DFT results

a 4-layer stack of H-MoTe2 in AbA BcB CaC BcB stacking, sites lettered from the bottom, anions in capitals by DFT-LDA (remark: not checked against measurements) -> valence band edge referenced to the upper vacuum level -4.972 eV, energy of the conduction band bottom with the top-side vacuum level set to zero -4.187 eV
a bilayer of H-WSTe (Te-W-S from the bottom) on MoSe2 in AbA BcB stacking, sites lettered from the bottom, anions in capitals, strained to a common lattice by HSE06 on r2SCAN+rVV10 geometries (remark: not checked against measurements) -> valence-band maximum (VBM) at Γ vs. vacuum above the slab -6.169 eV, fraction of the VBM state localized on layer 1 from the bottom 2 %, fraction of the VBM state localized on layer 2 from the bottom 98 %, K-valley conduction band edge E_c relative to the vacuum level on the upper side -5.358 eV, wavefunction weight on layer 1 from the bottom at the conduction band edge E_c 100 %, wavefunction weight on layer 2 from the bottom at the conduction band edge E_c 0.00 %
bilayer of GaSe-type In2SSe (Se-In-In-S from the bottom) on InSe in AbbA CaaC stacking, anion positions in capital letters, lowest plane first, strained to remove the lattice mismatch by DFT-LDA (remark: not checked against measurements) -> valence band edge referenced to the upper vacuum level -6.027 eV, energy of the conduction band bottom with the top-side vacuum level set to zero -4.918 eV
an antiparallel bilayer of ZrSe2 in AbC AcB stacking, at -4% biaxial strain, sites lettered from the bottom, anions in capitals by DFT-LDA (remark: not checked against measurements; rough, as the gap is nearly or fully closed) -> valence band edge referenced to the upper vacuum level -5.173 eV, energy of the conduction band bottom with the top-side vacuum level set to zero -5.588 eV
stack of α-In2Se3 (fourfold side down), α-In2Se3 (fourfold side up) and α-In2Se3 (fourfold side down) (bottom to top) in AbBcA CaBbC AbBcA stacking, stacking order: bottom → top, anions: uppercase by r2SCAN+rVV10 (remark: not checked against measurements) -> vacuum-aligned VBM (top-side vacuum, at fractional distance 0.30 from Γ to M) -6.663 eV, fraction of the VBM state localized on layer 1 from the bottom 50 %, fraction of the VBM state localized on layer 2 from the bottom 50 %, fraction of the VBM state localized on layer 3 from the bottom 0.00 %, CBM energy at the Γ point referenced to the top-surface vacuum level -5.819 eV, wavefunction weight on layer 1 from the bottom at the conduction band edge E_c 12 %
vdW heterojunction of 1L CdBr₂ on 1L InSe with antiparallel AbbA-CbA stacking order, anion positions in capital letters, lowest plane first, strained to remove the lattice mismatch by DFT-LDA (remark: not checked against measurements) -> valence band edge referenced to the upper vacuum level -6.047 eV, energy of the conduction band bottom with the top-side vacuum level set to zero -4.468 eV
5-layer WSe₂ with AbA BaB AbA BaB AbA stacking, stacking order: bottom → top, anions: uppercase by HSE06 on r2SCAN+rVV10 geometries (remark: not checked against measurements) -> valence-band maximum (VBM) at Γ vs. vacuum above the slab -5.245 eV, fraction of the VBM state localized on layer 1 from the bottom 5 %, fraction of the VBM state localized on layer 2 from the bottom 26 %, fraction of the VBM state localized on layer 3 from the bottom 38 %, fraction of the VBM state localized on layer 4 from the bottom 26 %, fraction of the VBM state localized on layer 5 from the bottom 5 %
a parallel bilayer of PtSe2 on HfS2 in AbC AbC stacking, sites lettered from the bottom, anions in capitals, strained to a common lattice by r2SCAN+rVV10 (remark: not checked against measurements) -> vacuum-aligned VBM (top-side vacuum, at fractional distance 0.16 from Γ to M) -5.897 eV, fraction of the VBM state localized on layer 1 from the bottom 0.00 %, fraction of the VBM state localized on layer 2 from the bottom 100 %, CBM at M vs. vacuum (top surface) -5.128 eV, wavefunction weight on layer 1 from the bottom at the conduction band edge E_c 99 %, wavefunction weight on layer 2 from the bottom at the conduction band edge E_c 1 %
van der Waals stack of two oppositely oriented SnSe₂ monolayers in the AbC AcB arrangement, P = 8 GPa along the layer normal, ABC notation starting at the bottom, uppercase for anion sites by HSE06 on r2SCAN+rVV10 geometries (remark: not checked against measurements) -> highest valence-band energy minus the top-side vacuum energy, at 0.39 of the way from the Γ point to the K point -6.190 eV, fraction of the VBM state localized on layer 1 from the bottom 51 %, fraction of the VBM state localized on layer 2 from the bottom 49 %, CBM at M vs. vacuum (top surface) -5.085 eV, wavefunction weight on layer 1 from the bottom at the conduction band edge E_c 28 %, wavefunction weight on layer 2 from the bottom at the conduction band edge E_c 72 %
van der Waals stack of two oppositely oriented HfS₂ monolayers in the AbC AcB arrangement, P = 4 GPa along the layer normal, ABC notation starting at the bottom, uppercase for anion sites by optB86b-vdW (remark: not checked against measurements) -> valence band edge referenced to the upper vacuum level -6.420 eV, energy of the conduction band bottom with the top-side vacuum level set to zero -5.301 eV
monolayer SnSe2 on a polar monolayer of α-In2Se3-type In2S3, 1×1 on 1×1 cells, the polar layer strained to fit, the polar layer's dipole away from SnSe2, which lies on its sixfold side by rev-vdW-DF2 with spin-orbit coupling (remark: not checked against measurements) -> valence-band maximum (VBM) at Γ vs. vacuum above the slab -6.101 eV, fraction of the VBM state localized on layer 1 from the bottom 0.00 %, fraction of the VBM state localized on layer 2 from the bottom 100 %, CBM energy at the Γ point referenced to the top-surface vacuum level -5.845 eV, wavefunction weight on layer 1 from the bottom at the conduction band edge E_c 91 %, wavefunction weight on layer 2 from the bottom at the conduction band edge E_c 9 %
a parallel bilayer of MoS2 in AbA BcB stacking, under a vertical pressure of 2 GPa, sites lettered from the bottom, anions in capitals by DFT-LDA (remark: not checked against measurements) -> valence band edge referenced to the upper vacuum level -5.478 eV, energy of the conduction band bottom with the top-side vacuum level set to zero -4.504 eV
a 4-layer stack of InSe in AbbA BccB AbbA BccB stacking, sites lettered from the bottom, anions in capitals by HSE06 on r2SCAN+rVV10 geometries (remark: not checked against measurements) -> highest valence-band energy minus the top-side vacuum energy, at 0.11 of the way from the Γ point to the K point -5.927 eV, fraction of the VBM state localized on layer 1 from the bottom 14 %, fraction of the VBM state localized on layer 2 from the bottom 35 %, fraction of the VBM state localized on layer 3 from the bottom 36 %, fraction of the VBM state localized on layer 4 from the bottom 15 %, CBM energy at the Γ point referenced to the top-surface vacuum level -4.421 eV
monolayer WS2 on a polar monolayer of CuBiP2S6, 2×2 on 1×1 cells, the polar layer strained to fit, the polar layer's dipole towards WS2, which lies on its side with the Cu by r2SCAN+rVV10 (remark: not checked against measurements) -> valence band maximum relative to the vacuum above (at Γ in the supercell's folded zone) -5.850 eV, fraction of the VBM state localized on layer 1 from the bottom 9 %, fraction of the VBM state localized on layer 2 from the bottom 91 %, conduction band minimum relative to the vacuum above (at K in the supercell's folded zone) -3.988 eV, wavefunction weight on layer 1 from the bottom at the conduction band edge E_c 0.00 %, wavefunction weight on layer 2 from the bottom at the conduction band edge E_c 100 %
monolayer H-MoSTe (Te–Mo–S, Te side down) stacked on monolayer MoSe₂ in the AbA CbC configuration, anion positions in capital letters, lowest plane first, strained to remove the lattice mismatch by optB86b-vdW (remark: not checked against measurements) -> valence band edge referenced to the upper vacuum level -6.130 eV, energy of the conduction band bottom with the top-side vacuum level set to zero -5.352 eV
van der Waals stack of two oppositely oriented HfSe₂ monolayers in the AbC AcB arrangement, ε_xx = ε_yy = +2%, atomic planes listed from the bottom, A/B/C for anions and a/b/c for cations by optB86b-vdW (remark: not checked against measurements) -> valence band edge referenced to the upper vacuum level -5.740 eV, energy of the conduction band bottom with the top-side vacuum level set to zero -5.084 eV
3R-stacked bilayer MoSe₂ (AbA BcB), ε_xx = ε_yy = +2%, atomic planes listed from the bottom, A/B/C for anions and a/b/c for cations by DFT-LDA (remark: not checked against measurements) -> valence band edge referenced to the upper vacuum level -5.199 eV, energy of the conduction band bottom with the top-side vacuum level set to zero -4.305 eV
monolayer GeS in the SnS structure, biaxially strained by -2%, initialized in a polar state and then relaxed by r2SCAN+rVV10 (remark: not checked against measurements) -> valence-band maximum (VBM) at Γ vs. vacuum above the slab -5.258 eV, CBM energy at the Γ point referenced to the top-surface vacuum level -3.496 eV
ML SnSe₂ atop polar ML CuInP₂Se₆, polar layer strained into a √3×√3 on 1×1 coincidence cell at 30° rotation, with both its copper side and its dipole facing SnSe₂ by rev-vdW-DF2 (remark: not checked against measurements) -> valence band edge referenced to the upper vacuum level -5.989 eV, energy of the conduction band bottom with the top-side vacuum level set to zero -5.395 eV
5-layer stack of WS2 in AbA BcB AbA BcB CbC stacking, stacking order: bottom → top, anions: uppercase by rev-vdW-DF2 (remark: not checked against measurements) -> valence band edge referenced to the upper vacuum level -5.383 eV, energy of the conduction band bottom with the top-side vacuum level set to zero -4.303 eV
an antiparallel bilayer of PtS2 in AbC AcB stacking, under a vertical pressure of 2 GPa, sites lettered from the bottom, anions in capitals by HSE06 on r2SCAN+rVV10 geometries (remark: not checked against measurements) -> highest valence-band energy minus the top-side vacuum energy, at 0.23 of the way from the Γ point to the K point -6.234 eV, fraction of the VBM state localized on layer 1 from the bottom 54 %, fraction of the VBM state localized on layer 2 from the bottom 46 %, CBM with respect to the top-surface vacuum level (at 0.50 of the distance from Γ to M) -4.470 eV, wavefunction weight on layer 1 from the bottom at the conduction band edge E_c 41 %, wavefunction weight on layer 2 from the bottom at the conduction band edge E_c 59 %
4-layer stack of BN in Ab Ca Ab Ba stacking, stacking order: bottom → top, anions: uppercase by rev-vdW-DF2 with spin-orbit coupling (remark: not checked against measurements) -> highest valence-band energy minus the top-side vacuum energy, at 0.98 of the way from the Γ point to the K point -5.947 eV, fraction of the VBM state localized on layer 1 from the bottom 5 %, fraction of the VBM state localized on layer 2 from the bottom 93 %, fraction of the VBM state localized on layer 3 from the bottom 2 %, fraction of the VBM state localized on layer 4 from the bottom 0.00 %, CBM at M vs. vacuum (top surface) -1.722 eV
antiparallel bilayer of boron phosphide on MoS2 in AbA Cb stacking, anion positions in capital letters, lowest plane first, strained to remove the lattice mismatch by HSE06 on r2SCAN+rVV10 geometries (remark: not checked against measurements) -> VBM at K relative to the vacuum level above -5.442 eV, fraction of the VBM state localized on layer 1 from the bottom 10 %, fraction of the VBM state localized on layer 2 from the bottom 90 %, K-valley conduction band edge E_c relative to the vacuum level on the upper side -4.146 eV, wavefunction weight on layer 1 from the bottom at the conduction band edge E_c 38 %, wavefunction weight on layer 2 from the bottom at the conduction band edge E_c 62 %
MoSe₂/MoSe₂/WSe₂ trilayer (bottom to top) with AbA BaB AcA stacking, anion positions in capital letters, lowest plane first, strained to remove the lattice mismatch by r2SCAN+rVV10 (remark: not checked against measurements) -> valence-band maximum (VBM) at Γ vs. vacuum above the slab -5.250 eV, fraction of the VBM state localized on layer 1 from the bottom 10 %, fraction of the VBM state localized on layer 2 from the bottom 50 %, fraction of the VBM state localized on layer 3 from the bottom 39 %, conduction band minimum at 0.56 of the way along Γ–K relative to the top vacuum level -4.063 eV, wavefunction weight on layer 1 from the bottom at the conduction band edge E_c 41 %